First-principles data

[r²SCAN] La3RuSi2 (space group Pnma, orthorhombic): Bader volume averaged over La sites = 24.9 Å^3, Bader volume averaged over Ru sites = 23.6 Å^3, Bader volume averaged over Si sites = 28.9 Å^3
[r2SCAN+rVV10] Bi3AsS6 (space group Cmc21, orthorhombic): Bader volume averaged over Bi sites = 22.6 Å^3, Bader volume averaged over As sites = 19.6 Å^3, Bader volume averaged over S sites = 28.0 Å^3
[r²SCAN] Nb2W2Mo3 (space group C2/m, monoclinic): Bader volume averaged over Nb sites = 14.7 Å^3, Bader volume averaged over W sites = 17.9 Å^3, Bader volume averaged over Mo sites = 16.3 Å^3
[r²SCAN] La2ZrPt3Si4 (space group P-4m2, tetragonal): Bader volume averaged over La sites = 20.8 Å^3, Bader volume averaged over Zr sites = 14.8 Å^3, Bader volume averaged over Pt sites = 24.9 Å^3, Bader volume averaged over Si sites = 15.5 Å^3
[r2SCAN+rVV10] AgBi2Se4 (space group C2/m, monoclinic): Bader volume averaged over Ag sites = 18.8 Å^3, Bader volume averaged over Bi sites = 23.7 Å^3, Bader volume averaged over Se sites = 31.1 Å^3
[r2SCAN+U+rVV10] GeVI4 (space group C2/m, monoclinic): Bader volume averaged over Ge sites = 18.8 Å^3, Bader volume averaged over V sites = 13.6 Å^3, Bader volume averaged over I sites = 43.1 Å^3
[r²SCAN] barium zirconate (space group Imma, orthorhombic): Bader volume averaged over Ba sites = 22.6 Å^3, Bader volume averaged over Zr sites = 9.9 Å^3, Bader volume averaged over O sites = 14.0 Å^3
[r²SCAN] Cu2IrS4 (space group Imma, orthorhombic): Bader volume averaged over Cu sites = 11.9 Å^3, Bader volume averaged over Ir sites = 14.9 Å^3, Bader volume averaged over S sites = 19.8 Å^3